Simulation summary

A neutral missing oxygen atom in Sr2Nb5O9 in P4/mmm (Wyck. 2h, x/a = 0.5, y/b = 0.5, z/c = 0.16, O-rich chemical potentials) was studied in DFT-r2SCAN, where its ΔE_f equals 6.18 eV.
Within r2SCAN+rVV10, a neutral missing tin atom in Cs2SnSe2S in C2/m (Sn-rich) is found to have a ΔE_f of 2.54 eV.
Within DFT-r2SCAN, a neutral missing nitrogen atom in Zr2ON2 in P1 (Wyckoff 1a, (x, y, z) = (0.74, 0.76, 0.74), N-rich chemical potentials) is found to have a ΔE_f of 3.68 eV.
A neutral Se vacancy in AgAl3As2Se2 in P-4m2 (Se-rich) was studied in DFT-r2SCAN, where its ΔE_f equals 2.67 eV.
Within DFT-r2SCAN, a neutral missing oxygen atom in Ba5Ta4O15 in P-3m1 (Wyckoff 6i, x = 0.16, y = 0.84, z = 0.39, oxygen-rich growth) is found to have a ΔE_f of 6.37 eV.
Within DFT-r2SCAN, a neutral missing vanadium atom in Cr3Si-type V3Pt (V-rich) is found to have a ΔE_f of 2.63 eV.
Within DFT-r2SCAN, a neutral missing cesium atom in CsMnO4 in Pnma (Cs-rich) is found to have a ΔE_f of 6.86 eV.
A neutral missing oxygen atom in Bi5Ir2O12 in C2/m (Wyckoff 8j, x = 0.15, y = 0.25, z = 0.08, oxygen-rich growth) was studied in DFT-r2SCAN, where its ΔE_f equals 1.47 eV.
A neutral O vacancy in CaRhO3 in Cmcm (site 8f at 0 0.37 0.55, O-rich) was studied in DFT-r2SCAN, where its ΔE_f equals 3.11 eV.
A neutral missing tellurium atom in ordered Mg0.25Cd0.75Te in I-42m (Te-rich) was studied in r2SCAN+rVV10, where its ΔE_f equals 3.03 eV.
A neutral missing copper atom in CuFeO(PO4) in Pnma (Cu-rich) was studied in r2SCAN+U, where its ΔE_f equals 3.19 eV.
Within DFT-r2SCAN, a neutral missing hafnium atom in ordered BaHf0.25Ti0.75O3 in I4mm (Hf-rich) (remark: Another defect let the crystal relax to a form that is 4 meV per atom lower, so the crystal is unstable at 0 K) is found to have a ΔE_f of 14.88 eV.
Within DFT-r2SCAN, a neutral missing sulfur atom in chalcopyrite CuBS2 (S-rich) (remark: ends as Cu on S's site beside a vacancy of Cu) is found to have a ΔE_f of 3.06 eV.
A neutral missing calcium atom in Ca2RuO4 in P2_1/c (Ca-rich) was studied in DFT-r2SCAN, where its ΔE_f equals 5.79 eV.
Within DFT-r2SCAN, a neutral missing germanium atom in FeB-type ZrGe (Ge-rich) is found to have a ΔE_f of 2.50 eV.
Within r2SCAN+rVV10, a neutral In vacancy in In2GeS in I-42d (In-rich) is found to have a ΔE_f of 2.31 eV.
Within DFT-r2SCAN, a neutral Ni vacancy in Ni7PdSi8 in P-1 (site 2i at 0.47 0.16 0.62, Ni-rich) is found to have a ΔE_f of 2.01 eV.
Within DFT-r2SCAN, a neutral Sb vacancy in Sc2SbS in Pnma (Sb-rich) is found to have a ΔE_f of 3.85 eV.
Within DFT-r2SCAN, a neutral missing nitrogen atom in Ti4CN3 in P2/c (nitrogen-rich environment, lattice site 2f at (x, y, z) = (0.5, 0.87, 0.25)) is found to have a ΔE_f of 2.90 eV.
Within DFT-r2SCAN, a neutral missing lanthanum atom in LaFe2AsN in Cmcm (La-rich) is found to have a ΔE_f of 3.70 eV.
Within DFT-r2SCAN, a neutral missing carbon atom in monoclinic Nb6C5 (Wyckoff 2a, (x, y, z) = (0, 0, 0), C-rich chemical potentials) is found to have a ΔE_f of 1.21 eV.
A neutral missing hafnium atom in Ba2Hf7O16 in R-3 (Wyckoff site 18f, x = 0.0, y = 0.37, z = 0.88, Hf-rich chemical potential) was studied in DFT-r2SCAN, where its ΔE_f equals 15.14 eV.
A neutral missing carbon atom in C14H13N5OZn in P-1 (Wyckoff 2i, x = 0.35, y = 0.35, z = 0.5, carbon-rich growth) was studied in r2SCAN+rVV10, where its ΔE_f equals 0.43 eV.
A neutral O vacancy in GaVO4 in C2/m (site 4i at 0.14 0 1.0, O-rich) was studied in DFT-r2SCAN, where its ΔE_f equals 3.21 eV.
A neutral missing sulfur atom in Zr2N2S in P-3m1 (S-rich) was studied in DFT-r2SCAN, where its ΔE_f equals 3.91 eV.
Within DFT-r2SCAN, a neutral missing cobalt atom in WCoP in Pnma (Co-rich) is found to have a ΔE_f of 1.05 eV.
Within r2SCAN+rVV10, a neutral missing germanium atom in Ge5As2Te8 in P-3m1 (Wyckoff 2d, x = 1/3, y = 2/3, z = 0.74, germanium-rich growth) (remark: Another defect let the crystal relax to a form that is 7 meV per atom lower, so the crystal is unstable at 0 K, and these numbers are for the undistorted form) is found to have a ΔE_f of -0.38 eV.
A neutral missing scandium atom in Sc4Sb3Te in Cmmm (4g position, fractional coordinates 0.26, 0, 0, Sc-rich chemical potential) was studied in r2SCAN+rVV10, where its ΔE_f equals 2.19 eV.
Within r2SCAN+rVV10, a neutral missing copper atom in CaCuBi in P6_3/mmc (Cu-rich) is found to have a ΔE_f of -0.47 eV.
Within r2SCAN+U, a neutral missing fluorine atom in MnCrF5 in C2/c (Wyckoff site 8f, x = 0.02, y = 0.3, z = 0.97, F-rich chemical potential) is found to have a ΔE_f of 4.99 eV.
Within r2SCAN+U, a neutral Mo vacancy in La2Mo2O7 in Pnnm (Mo-rich) is found to have a ΔE_f of 2.29 eV.
Within DFT-r2SCAN, a neutral missing oxygen atom in β-Bi2Ti4O11 (Wyckoff 4i, x = 0.21, y = 0, z = 0.05, oxygen-rich growth) is found to have a ΔE_f of 3.83 eV.